Simulation summary

Cs<sub>3</sub>LiO<sub>16</sub>Ti<sub>7</sub> (space group P1, No. 1) was studied in r2SCAN meta-GGA, where its m*<sub>DOS</sub> (electrons) equals 8.9 mₑ, its effective density of states at the conduction band edge at 300 K equals 6.7e+20 cm⁻³, its energy of the next conduction band above the lowest one equals 0.03 eV, its effective mass of holes equals 1.3 mₑ, its m<sub>dh</sub>* equals 2.5 mₑ and its 300 K effective density of valence-band states N<sub>V</sub> equals 1e+20 cm⁻³.

Ge<sub>4</sub>Mn<sub>6</sub>ScSn<sub>2</sub> (space group P6/mmm, No. 191) was studied in r2SCAN meta-GGA, where its theoretical E<sub>g</sub>^SOC equals 0.00 eV.

BiLaO<sub>2</sub>Se (space group P2<sub>1</sub>/m, No. 11) was studied in r2SCAN meta-GGA, where its modulus of rigidity (G) equals 17.1 GPa, its Young's modulus E equals 47.9 GPa, its ν equals 0.40, its theoretical density equals 7.18 g cm⁻³, its K equals 77.2 GPa and its universal anisotropy factor A<sub>U</sub> equals 25.

CsInUBr6 (space group P-31c) was studied in r2SCAN+U, where its average net Bader charge per Cs atom equals 0.89 e, its average net Bader charge per In atom equals 0.78 e, its average net Bader charge per U atom equals 2.26 e and its average net Bader charge per Br atom equals -0.65 e.

LiPb<sub>2</sub>S<sub>5</sub>U (space group Cmc2<sub>1</sub>, No. 36) was studied in r2SCAN+rVV10, where its formation energy per atom equals -1.1 eV atom⁻¹.

Within r2SCAN meta-GGA, C<sub>2</sub>Mn<sub>3</sub> (space group Pnma, No. 62) is found to have a largest magnetic moment from the spin density integrated over an atomic sphere of 2.71 μB and a stabilization energy of the best altermagnetic state over the best competing magnetic state of -19 meV per magnetic atom.

Within r2SCAN meta-GGA, Al<sub>3</sub>Cu<sub>2</sub>HfNiTi<sub>2</sub> (space group Amm2, No. 38) is found to have an electric field gradient V<sub>zz</sub> at Hf of -13.4 ×10²¹ V/m², a Hf quadrupolar asymmetry parameter η<sub>Q</sub> of 0.82, a magnitude of the Hf quadrupole coupling constant of 1091 MHz, a highest ν<sub>NQR</sub>(Hf) of 217 MHz, an electric field gradient V<sub>zz</sub> at Ti of -3.16 ×10²¹ V/m² and a Ti quadrupolar asymmetry parameter η<sub>Q</sub> of 0.60.

Within r2SCAN meta-GGA, CuAuF6 (space group P21/c) is found to have a local magnetic moment on Cu of 0.94 μB and a local magnetic moment on Au of -0.70 μB.

Gd<sub>2</sub>Ni<sub>2</sub>O<sub>5</sub> (space group P4/mmm, No. 123) was studied in r2SCAN+U shifted to the HSE06 gap, where its RI at 589 nm (polarization ⊥ c) equals 2.43 and its refractive index along the c axis at 589 nm equals 2.56.

K4Ac3NpTe8 (space group R-3m) was studied in r2SCAN+rVV10, where its J<sub>s</sub> equals 0.073 T.

Within r2SCAN meta-GGA, RuZn<sub>3</sub> (space group Pm-3m, No. 221) is found to have a theoretical band gap of 0.0 eV.

Within r2SCAN meta-GGA, AgAu<sub>4</sub>Sn (space group C2/m, No. 12) is found to have a mean imaginary part of the interband dielectric function from 800 to 2500 nm of 48.